Formula, Symmetry, Method, Density of states within about 0.4 eV of the Fermi energy [states/eV per atom]
MoSi7C8, P3m1, AM05, 0.121
MoAl5, R-3c, r²SCAN+rVV10, 0.259
Mg3Y4Ga, P4/mmm, PBEsol, 0.907
Zr8C3N4O, R-3m, HISS, 0.211